{"compound": "In2Ga5AlP8", "space_group": "P3m1", "method": "revTPSS", "remark": "doubtful: it includes the strain energy of another functional's geometry", "E_form [eV/atom]": -0.3}
{"compound": "CsI2", "space_group": "C2/m", "system": "(100) in-plane biaxial strain of -2%", "method": "r2SCAN", "E_strained − E_unstrained [meV atom⁻¹]": 1.906, "mean in-plane stress (negative in compression) [GPa]": -0.287}
{"compound": "LaYCo", "space_group": "Immm", "system": "at 6 GPa", "method": "PBEsol", "min. optical phonon freq. at Γ (imag. as negative) [1/cm]": 64.26}
{"compound": "NaAgO2", "space_group": "C2/c", "method": "SevenNet-l3i5+D3(BJ) (machine-learned potential)", "mean atomic volume [Å3/atom]": 15}